Calculated properties

formula & space group & theory & mean Bader basin volume (Li) [Å³] & mean Bader basin volume (Ti) [Å³] & mean Bader basin volume (P) [Å³] \\
\hline
Li5TiP3 & C2/c & DFT-r2SCAN & 3.7 & 11.5 & 39.9 \\